According to GGA-PBE, the (0001) surface plane of hexagonal close-packed Li (10.2 Å thick film) has a surface energy per unit area of 0.5 J m⁻².

According to PBE+D3(BJ), a freestanding sheet of 3R-WS2 (2-layer stack) has an energy of cleavage of 0.6 J m⁻².

At the r2SCAN+rVV10 level, cubic Co3Ag [Pm-3m] (remark: doubtful: it includes the strain energy of another functional's geometry) shows a heat of formation of 0.3 eV atom⁻¹.

At the DFT-LDA level, a freestanding sheet of HfTeSe shows an E_vac − EF of 5.2 eV.